LAK on r²SCAN geometries run on non-crystalline In–Ga–Zn oxide with [In]:[Ga]:[Zn] = 1:1:2, Zn atom (bonded to 4 O; 2.40 Å from the defect) at interstitial H (charge +1; as a hydroxyl; nearest metals Zn at 2.4 Å, Zn at 2.6 Å, Zn at 2.9 Å, In at 2.9 Å and In at 3.4 Å) (remark: such values missed their lab check; a learned potential made the glass) finished: quadrupole coupling C_Q of ⁶⁷Zn = 23.3 MHz
HSE06 on r²SCAN geometries run on amorphous InGaZnO4 of low density (5.53 g/cm³), Zn atom (bonded to 4 O and 1 H; to 3 O without the defect; 1.74 Å from the defect) at an O vacancy holding two H (charge +2; as one H on metal and a hydroxyl; the missing O was bonded to 1 Ga and 2 Zn; nearest metals Ga at 2.1 Å, Zn at 2.2 Å, Zn at 2.5 Å, Zn at 3.3 Å and Ga at 3.9 Å) (remark: such values missed their lab check; a learned potential made the glass) finished: quadrupole coupling C_Q of ⁶⁷Zn = 28.0 MHz
DFT (r2SCAN) run on non-crystalline In–Ga–Zn oxide with [In]:[Ga]:[Zn] = 5:1:6, Zn atom (neighbours O at 1.87, 1.97 and 2.03 Å; H at 1.63 Å; nearest metal Zn at 2.60 Å; 1.63 Å from the defect) at an O vacancy holding one H (charge -1; as H on metal; the missing O was bonded to 2 In and 2 Zn; nearest metals Zn at 2.0 Å, Zn at 2.1 Å, In at 2.1 Å, In at 2.3 Å and In at 3.7 Å) (remark: such values missed their lab check; a learned potential made the glass; metals trap two of the electrons, and in HSE06 such forms are almost never as stable as charge +1; includes a lasting rearrangement of the glass) finished: quadrupole coupling C_Q of ⁶⁷Zn = -19.5 MHz, field-gradient asymmetry η = 0.67
DFT (r2SCAN) run on non-crystalline In–Ga–Zn oxide with [In]:[Ga]:[Zn] = 1:3:6, Zn atom (bonded to 5 O; 3.41 Å from the defect) at an O vacancy (charge 0; the missing O was bonded to 1 Ga and 3 Zn; nearest metals Ga at 1.6 Å, Zn at 1.6 Å, Zn at 1.9 Å, Zn at 2.5 Å and Zn at 3.3 Å) (remark: such values missed their lab check; a learned potential made the glass) finished: quadrupole coupling C_Q of ⁶⁷Zn = 15.3 MHz, field-gradient asymmetry η = 0.37
DFT (r2SCAN) run on a-In-Zn-O (cation ratio In:Zn = 1:3), Zn atom (bonded to 4 O at 1.89 to 2.04 Å) (the lower in coupling of 2 such), defect-free, melt-quenched sample 3 (remark: such values missed their lab check; a learned potential made the glass) finished: quadrupole coupling C_Q of ⁶⁷Zn = -25.9 MHz, field-gradient asymmetry η = 0.39
DFT (r2SCAN) run on amorphous In-Ga-Zn oxide (In:Ga:Zn = 1:1:4), Zn atom (bonded to 3 O; to 4 O without the defect; 1.70 Å from the defect) at an O vacancy (charge 0; the missing O was bonded to 1 Ga and 2 Zn; nearest metals Ga at 1.5 Å, Zn at 1.7 Å, Zn at 1.7 Å, Zn at 3.4 Å and Zn at 3.4 Å) (remark: such values missed their lab check; a learned potential made the glass) finished: quadrupole coupling C_Q of ⁶⁷Zn = -20.0 MHz, field-gradient asymmetry η = 0.35
r²SCAN with semicore states run on a-Ga-Zn-O (cation ratio Ga:Zn = 2:1), Zn atom (bonded to 4 O at 1.95 to 2.08 Å), defect-free, melt-quenched sample 1 (remark: such values missed their lab check; a learned potential made the glass) finished: quadrupole coupling C_Q of ⁶⁷Zn = -11.0 MHz
LAK on r²SCAN geometries run on amorphous In-Zn oxide (In:Zn = 1:2), Zn atom (bonded to 4 O at 1.94 to 2.03 Å) (the higher in coupling of 2 such), defect-free, quenched sample 2 (remark: such values missed their lab check; a learned potential made the glass) finished: quadrupole coupling C_Q of ⁶⁷Zn = 12.0 MHz
LAK on r²SCAN geometries run on non-crystalline In–Ga–Zn oxide with [In]:[Ga]:[Zn] = 1:3:2, Zn atom (bonded to 4 O at 1.88 to 2.18 Å), defect-free, melt-quenched sample 5 (remark: such values missed their lab check; a learned potential made the glass; the sign means little, as η is near 1) finished: quadrupole coupling C_Q of ⁶⁷Zn = 28.1 MHz
LAK on r²SCAN geometries run on amorphous In-Ga-Zn oxide (In:Ga:Zn = 2:1:2), Zn atom (bonded to 4 O; 3.60 Å from the defect) at interstitial H (charge +1; as a hydroxyl; nearest metals In at 2.5 Å, Zn at 2.7 Å, In at 2.8 Å, Ga at 2.9 Å and In at 3.1 Å) (remark: such values missed their lab check; a learned potential made the glass) finished: quadrupole coupling C_Q of ⁶⁷Zn = 16.9 MHz
LAK on r²SCAN geometries run on non-crystalline In–Ga–Zn oxide with [In]:[Ga]:[Zn] = 2:2:1, Zn atom (bonded to 4 O at 1.93 to 2.14 Å), defect-free, melt-quenched sample 3 (remark: such values missed their lab check; a learned potential made the glass) finished: quadrupole coupling C_Q of ⁶⁷Zn = 21.1 MHz
HSE06 on r²SCAN geometries run on a-In-Zn-O (cation ratio In:Zn = 1:5), Zn atom (bonded to 4 O at 1.92 to 2.01 Å), defect-free, melt-quenched sample 2 (remark: such values missed their lab check; a learned potential made the glass) finished: quadrupole coupling C_Q of ⁶⁷Zn = -9.9 MHz
HSE06 on r²SCAN geometries run on non-crystalline In–Ga–Zn oxide with [In]:[Ga]:[Zn] = 3:1:2, Zn atom (bonded to 4 O at 1.89 to 2.02 Å), defect-free, melt-quenched sample 1 (remark: such values missed their lab check; a learned potential made the glass) finished: quadrupole coupling C_Q of ⁶⁷Zn = 18.4 MHz
HSE06 on r²SCAN geometries run on a-Ga-Zn-O (cation ratio Ga:Zn = 1:2), Zn atom (bonded to 4 O at 1.89 to 2.16 Å), defect-free, melt-quenched sample 1 (remark: such values missed their lab check; a learned potential made the glass) finished: quadrupole coupling C_Q of ⁶⁷Zn = -17.0 MHz
DFT (r2SCAN) run on a-Ga-Zn-O (cation ratio Ga:Zn = 1:5), Zn atom (bonded to 3 O at 1.84 to 1.92 Å), defect-free, melt-quenched sample 2 (remark: such values missed their lab check; a learned potential made the glass) finished: quadrupole coupling C_Q of ⁶⁷Zn = 51.9 MHz, field-gradient asymmetry η = 0.22
HSE06 on r²SCAN geometries run on a-In-Zn-O (cation ratio In:Zn = 1:1), Zn atom (bonded to 5 O; 2.83 Å from the defect) at interstitial H (charge -1; as H on metal; nearest metals Zn at 1.7 Å, In at 1.8 Å, Zn at 2.7 Å, Zn at 2.8 Å and Zn at 2.8 Å) (remark: such values missed their lab check; a learned potential made the glass; usually not the lowest form at this charge) finished: quadrupole coupling C_Q of ⁶⁷Zn = 10.7 MHz
LAK on r²SCAN geometries run on amorphous In-Zn oxide (In:Zn = 2:1), Zn atom (bonded to 4 O at 1.94 to 2.00 Å), defect-free, quenched sample 1 (remark: such values missed their lab check; a learned potential made the glass; the sign means little, as η is near 1) finished: quadrupole coupling C_Q of ⁶⁷Zn = -19.7 MHz
DFT (r2SCAN) run on a-In-Zn-O (cation ratio In:Zn = 5:1), Zn atom (bonded to 4 O; to 5 O without the defect; 2.44 Å from the defect) at an O vacancy (charge 0; the missing O was bonded to 3 In and 1 Zn; nearest metals In at 1.8 Å, Zn at 2.4 Å, In at 2.6 Å, In at 2.7 Å and In at 3.0 Å) (remark: such values missed their lab check; a learned potential made the glass; it may ionize in a larger cell) finished: quadrupole coupling C_Q of ⁶⁷Zn = 35.8 MHz, field-gradient asymmetry η = 0.57